* Y5Ge3 (P6_3/mcm), point defect Li_Ge, 16.7% Li-doped: OFR2 density of electronic states g(E) within roughly 0.4 eV on either side of the Fermi level 0.788 states/eV per atom
* Cr4ZnCuS8 (F222): SCAN+rVV10 density of electronic states g(E) within roughly 0.4 eV on either side of the Fermi level 0.291 states/eV per atom, DOS spin polarization near E_F 71.40 %, largest atomic spin magnetic moment 2.897 μB